At the WC level, BaZnAlSi$_2$ (I$\bar{4}$m2, no. 119) shows a D(E) averaged from about 0.2 eV below to about 0.2 eV above E$_F$ of 0.410 states/eV per atom.
According to WC, Ta$_2$PtAl$_3$ (P6$_3$/mmc, no. 194) has a D(E) averaged from about 0.4 eV below to about 0.4 eV above E$_F$ of 0.386 states/eV per atom.